Calculated properties

With LAK on r²SCAN geometries, we obtain for a Zn atom (bonded to 4 O at 1.90 to 2.06 Å) in amorphous In-Ga-Zn oxide (In:Ga:Zn = 2:1:2) (defect-free, quenched sample 4) (remark: such values missed their lab check; a learned potential made the glass) a C_Q (e²qQ/h) of ⁶⁷Zn of 20.3 MHz.
With r²SCAN+rVV10, we obtain for single Sb adatom on suspended monolayer 1H (trigonal prismatic) MoS2 with one Mo site occupied by Nb (remark: not checked against measurements; assumes that the spin changes freely) a permeation barrier across the sheet, referenced to the landing site of 6.71 eV.